At the HISS level, Hf₂MoPd intermetallic (P4/mmm, tetragonal) shows a density of states within about 0.2 eV of the Fermi level of 0.493 states/eV per atom and a mean Fermi velocity of 5.535 10⁵ m/s.
According to SOGGA, the (101̄0) surface plane of Y₄PdZn₂Al intermetallic (R3̄m, rhombohedral) (film thickness 7.2 Å) has a work function of 3.21 eV.
At the LMBJ level, the point defect Hᵢ (q = 0) in ordered Cd₀.₈Zn₀.₂S₀.₆Se₀.₄ (Cm, monoclinic) (periodic cell with 30 atoms) shows a computed widest gap near the Fermi level of 2.100 eV and a computed gap between filled and empty levels of 0.000 eV.
According to r²SCAN, the (100) surface plane of tantalum tungsten titanium carbide (Ta₂WTiC₄) (I4̄m2, tetragonal) (film thickness 11.0 Å) has a mean distance to the nearest neighbour of 2.133 Å, a distance between the film's outermost nuclei of 9.006 Å and a shortest distance between two atoms of 2.031 Å.